Pb2ZrSnO6 (P4mm)
functional: HSE06@PBE
computed smallest direct gap: 3.919 eV